First-principles data

DFT (r2SCAN) predicts that TiCo4Be3 (#229) has a magnetic moment per atom of 0.00 μB/atom.
r2SCAN+rVV10 gives ordered In2Te3.5Se1.5 (#6) a magnetic moment per atom of 0.00 μB/atom.
DFT (PBEsol) gives Hf4RhN2 (I4/mmm) a magnetic moment per atom of 0.00 μB/atom.
DFT (r2SCAN) gives Zr2Ti2Nb5Pb (P4/mmm) a magnetic moment per atom of 0.00 μB/atom.
DFT (r2SCAN) gives sodium iodate (#161) a magnetic moment per atom of 0.00 μB/atom.
DFT (r2SCAN) predicts that Tb4MgAs4Te (#82) (remark: 4f moments left out) has a magnetic moment per atom of 0.00 μB/atom.
r2SCAN+rVV10 gives HgMo3Se6 (#12) a magnetic moment per atom of 0.00 μB/atom.
DFT (r2SCAN) predicts that ZnZr6Cl12 (#148) has a magnetic moment per atom of 0.00 μB/atom.
DFT (r2SCAN) predicts that Pb2GeTa4O13 (P1) has a magnetic moment per atom of 0.00 μB/atom.
DFT (r2SCAN) gives ordered HfRu2Sn0.5Ge0.5 (#166) a magnetic moment per atom of 0.00 μB/atom.
r2SCAN+rVV10 predicts that tin(II) oxide (#31) has a magnetic moment per atom of 0.00 μB/atom.
r2SCAN+U gives beta-platinic oxide a magnetic moment per atom of 0.00 μB/atom.
r2SCAN+rVV10 predicts that PtHfS4 (#164) has a magnetic moment per atom of 0.00 μB/atom.
DFT (r2SCAN) gives Y6C2O2N (#164) a magnetic moment per atom of 0.03 μB/atom.
r2SCAN+U predicts that V4Mo2O15 (#12) has a magnetic moment per atom of 0.00 μB/atom.
r2SCAN+D4 predicts that Ga2TeSe (P63mc) has a magnetic moment per atom of 0.00 μB/atom.
r2SCAN+rVV10 gives arsenic(III) telluride (#14) a magnetic moment per atom of 0.00 μB/atom.
DFT (r2SCAN) predicts that SrMo4O8 (#2) has a magnetic moment per atom of 0.00 μB/atom.
DFT (r2SCAN) predicts that BaGa4O7 (#15) has a magnetic moment per atom of 0.00 μB/atom.
HSE06+D3 predicts that cesium dibromoiodate(I) (#194) has a magnetic moment per atom of 0.00 μB/atom.
hybrid DFT (HSE06) gives ordered Cd0.5Zn0.5Te (#160) a magnetic moment per atom of 0.00 μB/atom.
r2SCAN+rVV10 gives AgGaSi2P4 (#7) a magnetic moment per atom of 0.00 μB/atom.
r2SCAN+U predicts that NdCr19O48 (#146) (remark: 4f moments left out; the magnetic order is undecided) has a magnetic moment per atom of 0.04 μB/atom.
r2SCAN+rVV10 gives Tl4Ca3O9 (#12) a magnetic moment per atom of 0.00 μB/atom.
r2SCAN+U predicts that V2W2O11 (#19) has a magnetic moment per atom of 0.00 μB/atom.
DFT (r2SCAN) gives rock-salt scandium monosulphide a magnetic moment per atom of 0.00 μB/atom.
DFT (r2SCAN) predicts that BSb3N (#3) has a magnetic moment per atom of 0.00 μB/atom.
r2SCAN+rVV10 gives LiCuAs3P (#4) a magnetic moment per atom of 0.00 μB/atom.
r2SCAN+rVV10 gives LaPrTe2 (#166) (remark: 4f moments left out) a magnetic moment per atom of 0.00 μB/atom.
DFT (r2SCAN) predicts that RbTeO3 (#225) has a magnetic moment per atom of 0.00 μB/atom.
hybrid DFT (HSE06) predicts that delafossite silver gallate (#166) has a magnetic moment per atom of 0.00 μB/atom.
r2SCAN+rVV10 gives calcium hafnium sulfide (#62) a magnetic moment per atom of 0.00 μB/atom.